Zr3NbIn2C2 (P3m1, #156) by SevenNet-l3i5 (machine-learned potential) => elastic constant C44 49.19 GPa, Poisson's ratio (Hill average) 0.302, longitudinal speed of sound in a polycrystal 5.136 km/s, transverse speed of sound in a polycrystal 2.733 km/s, elastic Debye temperature 347.1 K
ZrTi5S8 (Cmmm, #65), uniaxial [001] strain of +1.5% by GGA-PBEsol => theoretical band gap 0.00 eV
NaSeO4 (P-1) by GGA-PBEsol => shear modulus (Hill average) 13.87 GPa, Young's modulus (Hill average) 35.83 GPa, Poisson's ratio (Hill average) 0.292, longitudinal speed of sound in a polycrystal 3.846 km/s, transverse speed of sound in a polycrystal 2.085 km/s
Ti4NbN4 (I4/m, #87) by GGA-PBEsol (remark: without LO-TO splitting) => highest zone-center phonon 616 cm⁻¹
Y3NiZn2Al3 (P-62m, #189), uniaxial [0001] strain of -1% by GGA-PBEsol => theoretical band gap 0.00 eV
TiRe2S4Se2 (P3m1) by RPA@r2SCAN => formation energy -0.58 eV per atom
Ga2TeS (P-3m1), -0.8% uniaxial strain along [1-100] by rev-vdW-DF2 => volume 26.1 Å³ per atom
Mg3CuO4 (R-3m, #166) by r²SCAN => density of states within about 0.4 eV of the Fermi level 0.323 states/eV per atom, spin polarisation near the Fermi level -99.97 %, largest spin moment on one atom 0.644 μB